Calculated properties

Compound  Space group  Method  Result
CdHg₃SeS₂Te  Cm, no. 8  r²SCAN  mean interatomic distance between selenium and its 4 nearest neighbouring atoms 2.681 angstrom; mean interatomic distance between sulfur and its 4 nearest neighbouring atoms 2.594 angstrom
AuAlSeS  P-1  r²SCAN  mean interatomic distance between selenium and its 4 nearest neighbouring atoms 2.498 angstrom
Zn₃CdO₂Se₂  C2, no. 5  r²SCAN  mean interatomic distance between selenium and its 4 nearest neighbouring atoms 2.500 angstrom
ordered ZnS₀.₆Se₀.₄  C2, no. 5  r²SCAN  mean interatomic distance between selenium and its 4 nearest neighbouring atoms 2.443 angstrom
Hf₂H₄Se₃S  Cm, no. 8  r²SCAN+D3(BJ)  mean interatomic distance between selenium and its 4 nearest neighbouring atoms 2.788 angstrom; mean interatomic distance between sulfur and its 4 nearest neighbouring atoms 2.677 angstrom
Cu₂HgSnSe₃Te  Cm, no. 8  r²SCAN  mean interatomic distance between selenium and its 4 nearest neighbouring atoms 2.540 angstrom
Cu₂ZnGeSe₃Te  Cm, no. 8  r²SCAN  mean interatomic distance between selenium and its 4 nearest neighbouring atoms 2.431 angstrom
AgCuGa₂Se₂Te₂  C2, no. 5  HSE  mean interatomic distance between selenium and its 4 nearest neighbouring atoms 2.522 angstrom
Zn3SSe2  Cc  r²SCAN  mean interatomic distance between selenium and its 4 nearest neighbouring atoms 2.448 angstrom
MgBe₂ZnSe₂S₂  P2, no. 3  r²SCAN  mean interatomic distance between selenium and its 4 nearest neighbouring atoms 2.362 angstrom; mean interatomic distance between sulfur and its 4 nearest neighbouring atoms 2.278 angstrom
Be2Zn2SeS3  Cm  r²SCAN  mean interatomic distance between selenium and its 4 nearest neighbouring atoms 2.286 angstrom; mean interatomic distance between sulfur and its 4 nearest neighbouring atoms 2.244 angstrom
Ag2Al2Se3S  C2  r²SCAN  mean interatomic distance between selenium and its 4 nearest neighbouring atoms 2.533 angstrom; mean interatomic distance between sulfur and its 4 nearest neighbouring atoms 2.405 angstrom